[PBEsol ΔSCF on r2SCAN+rVV10 geometries] Al2O3 (amorphous, 7.2 surface OH per nm²), C atom (bonded to 3 H and Si; one of 3 alike) of intact adsorbed SiMe3(OH), surface coverage 0.90 nm⁻² (remark: not checked against measurements; one small patch, and a learned potential made the glass; the surface is metastable, as it has a lower form): core-level C 1s binding-energy shift (relative to C bonded to 3 H and Si in gaseous SiMe3(OH)) = 0.16 eV
[r2SCAN-D4//PBE0-D3(BJ)] gas-phase reaction Te(OMe)2 → TeH(OMe) + HCHO (remark: not checked against measurements): ΔH‡ (298 K), one step = 157.8 kJ mol⁻¹
[r²SCAN] low-density non-crystalline InGaZnO4 (mass density 5.24 g/cm³), O atom (bonded to 1 Ga and 2 Zn; 3.06 Å from the defect) at interstitial H (charge -1; as H on metal; nearest metals Ga at 1.6 Å, Zn at 3.1 Å, Zn at 3.2 Å, Ga at 3.2 Å and Zn at 3.3 Å) (remark: not checked against measurements; a learned potential made the glass; usually not the lowest form at this charge; without the cell's charged background, about 0.2 eV higher per unit of positive charge; with the core hole its sign may differ): O 1s binding energy shift in the initial-state approximation, relative to the O mean in the pristine film = 0.02 eV, initial-state chemical shift of the O 1s XPS binding energy from the same atom's defect-free value = -0.01 eV
[a collision-limit estimate on ωB97M(2)//PBE0-D3(BJ)] gas-phase reaction WCl2(OiPr)4 → WCl(OiPr)4 + Cl (remark: not checked against measurements): log10(k∞,max/s⁻¹) at 200 °C = -19.7, log10(k∞,max/s⁻¹) at 300 °C = -13.2, log10(k∞,max/s⁻¹) at 400 °C = -8.7
[r2SCAN+rVV10] a-Si3N4 with 4.3 NH2/nm² and 4.3 NH/nm², inhibitor layer of imidazole (bound by imidazole → C3H3N2* + H*, opening a bond of the surface), simulation cell cross-section 1.16 nm² (remark: this method missed its lab check on layers' densities and losses; one more molecule would fit; one patch of a glass that a learned potential made; sensitive to the site; the slab has a lower form; this layer may not form): full-layer coverage, until sites run out or further molecules gain over 0.7 eV less than the first = 1.7 molecules per nm²
[r2SCAN+rVV10] Ga vacancy complexed with substitutional O on the N site at the 180° (10-10) domain wall in wurtzite GaN, IDB*-type inversion domain wall (zigzag), defect in the -2 charge state at (0.333, 0.667, 0) and (-0.333, 0.333, 0) of the non-polar reference cell, areal defect density 1/99 Å⁻², flat-wall migration (remark: not checked against measurements; uncorrected for its images' field, which can attract the wall): Ea for domain-wall motion past the defect (overall, easy direction) = 4.148 eV, maximum cumulative energy rise as the domain wall passes the defect, harder direction = 4.230 eV
[r2SCAN ΔSCF on r2SCAN+rVV10 geometries] bare Mo(110) slab, Cl atom (bonded to 3 Mo of the surface; one of 4 alike) of reacted Si2Cl6 (split into 2 × ClSi (on Mo) and 4 × Cl (on Mo)), surface coverage 0.89 nm⁻² (remark: not checked against measurements; other products may be lower): chemical shift of the chlorine 2p3/2 binding energy relative to chlorine bonded to silicon in Si2Cl6 vapour, corrected by adding the work function of the adsorbate-free surface = -2.58 eV, Cl 2p3/2 initial-state shift vs. Si-bound Cl in Si2Cl6(g), adsorbate-free surface work function added = 0.43 eV, final-state relaxation contribution to the Cl 2p3/2 chemical shift from chlorine bonded to silicon in the free Si2Cl6 molecule, vacuum-referenced by adding the adsorbate-free surface's work function = -3.01 eV
[PBEsol] otherwise H-covered Si(001)-2×1, band of the antisymmetric Ge-Si stretch of Si bonded to two Cl and two Ge (one mode per cell) at the reacting site after the step SiCl2(g) → SiCl2* (at the two atoms of one dimer (bare Ge and bare Ge)), 2.4 nm² cell (remark: not checked against measurements; the product may have lower forms): IR intensity per cell with the field normal to the surface = 0.0 km/mol